We ran rMS-RPBEl on the lead iron tantalum oxide Pb2FeTaO6 (space group #87) (remark: not the ground state; doubtful) and found that its mean electron mass is 0.92 m_e.

When a neutral missing Se atom (VSe) (site 3 of 5) in ordered Hf0.2Zr0.8Se2 (space group #12) (vs. pure elements, 30 atoms/cell) is calculated with r2SCAN+D3(BJ), the defect formation energy is 3.57 eV.